{"formula": "Cd3S2Te", "sg": "#156", "case": "neutral Cd-on-Te antisite defect, 24-atom cell", "xc": "r²SCAN", "maximum local spin moment [μ_B]": 0.000}
{"formula": "SrSn2Ge2", "case": "(11-20) slab, about 10 Å thick (on the ordered crystal's own axes)", "xc": "HSE", "remark": "doubtful: this k-mesh is coarse for a metal", "vacuum work function [eV]": 3.77}